First-principles data

Crystal, Space group, System, Theory, Surface formation energy [J/m²]
TaRu2(001) surface, No. 141, 18.0 Å film, r²SCAN, 2.87